{"compound": "β-Si3N4 (0001) surface with NH2 and NH densities of 6.0 and 6.0 nm⁻², respectively", "system": "reaction N-H* + ZrCl4 → N-ZrCl3* + HCl (first ligand exchange), lateral cell area of 1.50 nm²", "method": "rev-vdW-DF2//r²SCAN+rVV10", "remark": "r2SCAN+rVV10 missed its lab check on barriers; a higher saddle may lie on the way", "transition-state energy (relative to the separated reactants) [eV]": -0.22, "reverse barrier (from an intermediate) [eV]": 0.64}